Compound; Space group; Case; Method; Result
W₃ReS₆Se₂; Cm; sheet, 2 layers; PBE+D3(BJ); "average nearest-neighbor distance 2.425 Å; vertical distance between the top and bottom atoms 9.562 Å; average spacing between neighboring layers 6.170 Å"
WMoSTe₃; P3m1; As dopant on a Te site (As_Te) (site 1 of 3), 1 in 12; rev-vdW-DF2; "a-axis length 3.420 Å; c lattice constant 13.55 Å; mean dopant-site bond length (CN = 3) 2.541 Å; relative change in volume per atom -1.751 %"